Calculated properties

Calculations on an In atom (neighbours O at 2.04, 2.12, 2.12, 2.14 and 2.29 Å; nearest metal Zn at 2.97 Å; 4.86 Å from the defect) at an O vacancy (charge +1; the missing O was bonded to 3 In and 1 Ga; nearest metals In at 2.1 Å, In at 2.3 Å, Ga at 2.3 Å, In at 2.5 Å and Ga at 3.4 Å) in InGaZnO4 (amorphous) with HSE06 on r²SCAN geometries (remark: not checked against measurements; a learned potential made the glass; it may ionize in a larger cell; this method's Ga and In couplings were 30 to 70% too small in two measured radicals; the isotropic part lacks core polarization; this form is never the stable one in HSE06) yield an isotropic ¹¹⁵In HFCC of 217 MHz, a ¹¹⁵In hyperfine coupling tensor principal component (smallest in magnitude) of 215 MHz, a middle eigenvalue of the In-115 hyperfine matrix (ordered by magnitude) of 215 MHz and a ¹¹⁵In A-tensor principal value (largest by absolute value) of 220 MHz.